Calculated properties

CdBe₂Se₃ in Fdd2 by HSE06 => theoretical minimum vertical gap between the valence and conduction bands 3.34 eV
SbSe₂ in C2/m by the study of doping limits (r2SCAN+rVV10, against HSE06's band edges) => CBM energy minus n-type Fermi-level pinning energy 0.51 eV, E_pin(p-type) − E_VBM -0.38 eV, lower of the n-type and p-type doping limits -0.38 eV
ScOsP in R3 by r²SCAN => compression modulus 205 GPa
GdAgSe₂ in R3̄m by HSE06 => theoretical band gap 2.47 eV
SrAu₂S₂ in I4₁/amd by r²SCAN => net magnetic moment μ 0.00 μB/atom
CoNiAl₂ in P4/mmm by r²SCAN => shear modulus G 105 GPa, elastic modulus (E) 263 GPa
Ga4SnSb2Se in I-42m by HSE06 => theoretical minimum vertical gap between the valence and conduction bands 0.66 eV
Sc2AsSe in P63/mmc, (10-12) surface by r²SCAN => γ_surf 1.10 J/m2